First-principles data

With r2SCAN+rVV10, we obtain for adsorbed NF3 on a dried amorphous SiO2 surface having strained, exposed Si atoms and 1.4 free OH groups per nm² (coverage 0.69 per nm², intact) (remark: one small patch, and a learned potential made the glass; the surface is metastable, as it has a lower form; at best metastable, as a reacted form is lower in r2SCAN+rVV10) a net Bader charge of the adsorbate of -0.02 e and a ΔE_vac on adsorption of 0.00 eV.
Calculations on fluorine adatom on a clean ruthenium (0001) surface (coverage 0.99 per nm²) with r2SCAN+rVV10 yield a net Bader charge of the adsorbate of -0.67 e, an adsorption-induced work function change of 0.11 eV and a size of the Hirshfeld-partitioned spin moment on the adsorbed species of 0.00 Bohr magnetons.
Calculations on OH adsorbed on Rh(111) with rev-vdW-DF2 yield a net Bader charge of the adsorbate of -0.46 e, a ΔWF on adsorption, 1.01 nm² per adsorbate of -0.46 eV and a harmonic ν_max of the adsorbate of 3630 cm-1.
With r2SCAN+rVV10, we obtain for InMe3 adsorbed on Si(100)-(2×1), with one OH and one H on each dimer, and every OH on the same side of the row (coverage 0.85 per nm², intact) a net Bader charge of the adsorbate of -0.03 e and a ΔE_vac on adsorption of 0.31 eV.
With rev-vdW-DF2, we obtain for Mo(C2H5)F4 adsorbed on Mo(110) (remark: some starts fell apart, so it may be short-lived) a net Bader charge of the adsorbate of -1.56 e, a ΔWF on adsorption, 1.12 nm² per adsorbate of 0.49 eV and a harmonic ν_max of the adsorbate of 3005 cm-1.
With r2SCAN+rVV10, we obtain for MoOCl4 adsorbed on amorphous HfO2 with 6.7 OH per nm² (coverage 0.84 per nm², intact) (remark: one small patch, and a learned potential made the glass; at best metastable, as a reacted form is lower in r2SCAN+rVV10; a bond of the surface opens) a net Bader charge of the adsorbate of -0.48 e and a ΔE_vac on adsorption of 0.65 eV.
With rev-vdW-DF2, we obtain for Ir(EtCp)(CO) adsorbed on Ir(111) a net Bader charge of the adsorbate of 0.21 e, a ΔWF on adsorption, 1.61 nm² per adsorbate of -1.03 eV and a harmonic ν_max of the adsorbate of 3161 cm-1.
Calculations on Cu(hfac)2 adsorbed on Al-terminated θ-CuAl2(001) precovered with 1.6 CH3CH(CH2)CH3 per nm² (1.83 nm² cell, hfac: hexafluoroacetylacetonate) with rev-vdW-DF2 (remark: the surface itself rearranges; an adsorbed state may be short-lived; it may split as it lands; the layer has a lower arrangement that the search missed) yield a net Bader charge of the adsorbate of -5.09 e, a work function change upon adsorption, ΔΦ of 0.50 eV and a harmonic ν_max of the adsorbate of 3098 cm-1.
With rev-vdW-DF2, we obtain for CH3NH on Al/Sc-terminated Al3Sc(111) a net Bader charge of the adsorbate of -0.83 e, a ΔWF on adsorption, 1.16 nm² per adsorbate of -0.35 eV and a harmonic ν_max of the adsorbate of 3308 cm-1.